PET-OMAD-S (machine-learned potential) predicts that the (110) surface of Y5PdIn4 [P4/mmm, no. 123] (9.9 Å thick film) has a surface energy of 0.90 J/m2.

DFT (r2SCAN) predicts that the (101) surface of Sc2HfP2 [P4/mbm, no. 127] (12.7 Å thick film) has a surface energy of 1.92 J/m2.

hybrid DFT (HSE06) gives the (100) surface of In4AlP5 [I-4m2] (8.2 Å film) a surface energy of 0.71 J/m2.

DFT (r2SCAN) predicts that the (110) surface of AgCuIn2Bi2 [F222, no. 22] (7.2 Å thick film) has a surface energy of 0.38 J/m2.

PET-OMat-S (machine-learned potential) gives the (110) surface of Mn2CoSb [F-43m, no. 216] (4.2 Å thick film) a surface energy of 1.05 J/m2.

vdW-DF-C09 predicts that the (010) surface of LaPd2Sn2 [C2/m] (10.2 Å film) has a surface energy of 1.46 J/m2.

mBEEF gives the (010) surface of Ga3NP2 [Imm2, no. 44] (21.9 Å thick film) (remark: doubtful: it includes the strain energy of another functional's geometry) a surface energy of 0.76 J/m2.

r²SCAN+SOC predicts that the (11-20) surface of TaVMoC2 [R3m, no. 160] (7.6 Å thick film) has a surface energy of 3.20 J/m2.

DFT (r2SCAN) gives the (110) surface of Fe4GaAl5 [P4/mmm, no. 123] (6.2 Å thick film) (remark: doubtful: it includes the strain energy of another functional's geometry) a surface energy of 1.42 J/m2.

PET-OMat-S (machine-learned potential) predicts that the (110) surface of NiAu2Zn3 [P4/mmm, no. 123] (8.5 Å thick film) has a surface energy of 0.92 J/m2.

DFT (PBEsol) gives the (110) surface of Pd8ZnIn2 [C2/m, no. 12] (3.9 Å thick film) a surface energy of 1.73 J/m2.

DFT (PBEsol) predicts that the (100) surface of Mn2ZrWO8 [Cmmm, no. 65] (9.7 Å thick film) (remark: not the ground state) has a surface energy of 1.22 J/m2.

r²SCAN+SOC gives the (110) surface of Au8Ge [I4/mmm] (18.5 Å film) (remark: doubtful: it includes the strain energy of another functional's geometry) a surface energy of 1.05 J/m2.

hybrid DFT (HSE06) gives the (100) surface of BiInSe3 [Pnma, no. 62] (9.8 Å thick film) a surface energy of 0.22 J/m2.

PET-MAD-S 1.6 (machine-learned potential) gives the (100) surface of FrLiMgTe2 [I-4m2, no. 119] (13.9 Å thick film) a surface energy of 0.40 J/m2.

PET-OMat-S (machine-learned potential) gives the (11-20) surface of Rh3Co4 [R-3m, no. 166] (3.9 Å thick film) a surface energy of 2.29 J/m2.

DFT (r2SCAN) predicts that the (010) surface of Pt2B [Fddd, no. 70] (4.3 Å thick film) has a surface energy of 1.65 J/m2.

hybrid DFT (HSE06) gives the (10-10) surface of Nb4V2C3 [P31m, no. 157] (18.2 Å thick film) (remark: doubtful: it includes the strain energy of another functional's geometry) a surface energy of 3.29 J/m2.

HISS predicts that the (100) surface of Ti4CO5 [C2/m, no. 12] (18.3 Å thick film) (remark: doubtful: it includes the strain energy of another functional's geometry) has a surface energy of 0.76 J/m2.

rigid-ion Morse (force field) gives the (110) surface of Mg2ZnO3 [Cmc21, no. 36] (9.8 Å thick film) a surface energy of 1.28 J/m2.

HISS gives the (110) surface of MgNbRuAl [F-43m, no. 216] (17.7 Å thick film) (remark: doubtful: it includes the strain energy of another functional's geometry) a surface energy of 2.22 J/m2.

DFT (r2SCAN) predicts that the (10-11) surface of SrO [P63/mmc, no. 194] (9.0 Å thick film) has a surface energy of 1.05 J/m2.

rev-vdW-DF2 gives the (001) surface of Sc3Au2Ga4 [C2/m] (14.6 Å film) (remark: doubtful: it includes the strain energy of another functional's geometry) a surface energy of 1.21 J/m2.

MACE-MPA-0 (machine-learned potential) predicts that the (10-11) surface of Ta6NbCo6 [R-3m, no. 166] (8.4 Å thick film) has a surface energy of 2.71 J/m2.

DFT (r2SCAN) predicts that the (100) surface of Au3In5Sn [Imm2, no. 44] (9.2 Å thick film) has a surface energy of 0.64 J/m2.

DFT (r2SCAN) predicts that the (001) surface of TaPt2 [Pnma, no. 62] (12.8 Å thick film) has a surface energy of 2.19 J/m2.

BEEF-vdW gives the (001) surface of Ga4SiO8 [C2/m, no. 12] (15.1 Å thick film) (remark: doubtful: it includes the strain energy of another functional's geometry) a surface energy of 1.32 J/m2.

DFT (PBEsol) predicts that the (110) surface of Cu2SnSSe2 [Cmc21, no. 36] (17.6 Å thick film) has a surface energy of 0.36 J/m2.

Experimentally, Fe (Im-3m) has a mean surface energy of 1.95 J/m² (in ultra high vacuum or helium). DFT (PBEsol) gives the (111) surface of Fe [Fm-3m, no. 225] (9.8 Å thick film) (remark: doubtful) a surface energy of 2.97 J/m2.

DFT (PBEsol) predicts that the (10-10) surface of UOs2 [P63/mmc, no. 194] (14.0 Å thick film) has a surface energy of 2.85 J/m2.

r²SCAN+rVV10 gives the (001) surface of VSi2O6 [C2/c, no. 15] (7.5 Å thick film) (remark: doubtful: it includes the strain energy of another functional's geometry) a surface energy of 1.88 J/m2.

rev-vdW-DF2 gives the (11-20) surface of AuSb [R-3m, no. 166] (6.1 Å thick film) (remark: doubtful: it includes the strain energy of another functional's geometry) a surface energy of 0.85 J/m2.